Compound  Case  Theory  Remark  Harmonic normal-mode frequency [cm^-1]
α-cristobalite SiO2(101) slab bearing 4.9 single silanols (≡Si-OH) per square nanometer of surface  band of the bend of OH bonded to Si (mixed with the Si-O stretch of OH bonded to Si; motion of the slab's own bonds; the higher in wavenumber of 2 such; one mode per cell) at the reacting site after the step O-H* + MoOCl4 → O-MoOCl3* + HCl, A_cell = 1.6 nm²  r2SCAN+rVV10  such values missed their lab check in r2SCAN+rVV10; the product may have lower forms  949